Simulation summary

trigonal Sr3Fe2GaO9 [No. 164], vanadium-on-iron substitution, 1-in-6 replacement
functional: r2SCAN+rVV10
substitution energy: -4.79 eV

monoclinic Sc2V2O7 [No. 12], (010) surface plane, 8.9 Å thick film
functional: hybrid DFT (HSE06)
ionization potential: 4.68 eV

tetragonal Sr2RhH5 [No. 107]
functional: hybrid DFT (HSE06)
computed energy band gap: 1.13 eV

tetragonal MgTl2SiSe4 [No. 121], (100) surface plane, 4.0 Å thick film
functional: hybrid DFT (HSE06)
mean nearest-neighbor separation: 2.582 Å
film thickness (nucleus to nucleus): 2.442 Å
smallest interatomic separation: 2.297 Å

MgFe4Sn6 [I-42m], (100) surface, 9.8 Å film
functional: hybrid DFT (HSE06)
computed energy band gap: 0.00 eV

rhombohedral Sr2Ir3Rh [No. 166], europium-on-strontium substitution, 1-in-8 replacement
functional: DFT (PBEsol)
substitution energy: -1.03 eV

K9Ba9Sb8Te [P1], middle pair
functional: PET-OMAD-S (machine-learned potential)
E_int of the pair (< 0 for attraction): 0.166 eV

monoclinic Ni5Ge [No. 12]
functional: r2SCAN+rVV10
remark: doubtful: it includes the strain energy of another functional's geometry
E_f: -0.13 eV per atom

WCu4Al3, (110) slab, thickness ≈ 8 Å
functional: BEEF-vdW
density of electronic states g(E) within roughly 0.2 eV on either side of the Fermi level: 0.245 states/eV per atom

tetragonal Tl5Te3 [No. 140]
functional: DFT (r2SCAN)
density of electronic states g(E) within roughly 0.4 eV on either side of the Fermi level: 0.396 states/eV per atom

monoclinic ZrWMoS6 [No. 8], free-standing 2D crystal, 2 ML
functional: r2SCAN+D3(BJ)
computed energy band gap: 0.24 eV

cubic Ba2LaRhO6 [No. 225], (110) surface plane, 12.0 Å thick film
functional: BLYP
work function: 3.40 eV

trigonal NbS [No. 164]
functional: HSE03
density of electronic states g(E) within roughly 0.4 eV on either side of the Fermi level: 0.531 states/eV per atom

trigonal Ca2Pd4InSn [No. 164]
functional: r2SCAN+SOC
volume per atom: 20.6 Å3/atom

Mg6GeO8 [Fm-3m]
functional: PBE0
computed energy band gap: 6.81 eV

orthorhombic ordered Ni2Ge0.5Si0.5 [No. 31], (100) surface plane, 5.6 Å thick film
functional: EV93
density of electronic states g(E) within roughly 0.2 eV on either side of the Fermi level: 0.661 states/eV per atom